Simulation summary

Calculations on CaNi2Cu3 (Cmmm, no. 65) with r²SCAN, from the optical spectrum yield a free-carrier plasma energy of 4.09 eV.
Calculations on Ti3SnN (Cmcm) with r²SCAN, from the optical spectrum yield a free-carrier plasma energy of 2.91 eV.
With r²SCAN, from the optical spectrum, we obtain for Fe3Co4Si (R-3m) a free-carrier plasma energy of 5.70 eV.
Calculations on Y3Bi2Te (Immm) (wavelength: 1310, thickness: 10) with r²SCAN+rVV10, from the optical spectrum yield a free-carrier plasma energy of 3.81 eV.
With r²SCAN+rVV10, from the optical spectrum, we obtain for YSi3 (I4/mmm, no. 139) a free-carrier plasma energy of 4.26 eV.
With r²SCAN, from the optical spectrum, we obtain for CaCu3Ga2 (Cmmm, no. 65) a free-carrier plasma energy of 6.29 eV.
With r²SCAN, from the optical spectrum, we obtain for MgPd2Si (Fm-3m, no. 225) a free-carrier plasma energy of 7.49 eV.
Calculations on MgZrBi (P4/nmm, no. 129) with r²SCAN, from the optical spectrum yield a free-carrier plasma energy of 4.32 eV.
Calculations on Sc3Mg8 (R-3m) with r²SCAN+rVV10, from the optical spectrum yield a free-carrier plasma energy of 3.01 eV.
Calculations on Pd13Ge2 (P-1) with r²SCAN, from the optical spectrum yield a free-carrier plasma energy of 3.81 eV.
With r²SCAN, from the optical spectrum, we obtain for Pt7Cu5 (Pmm2) a free-carrier plasma energy of 5.27 eV.
Calculations on Nb2CrB2 (P4/mbm, no. 127) with r²SCAN, from the optical spectrum yield a free-carrier plasma energy of 2.93 eV.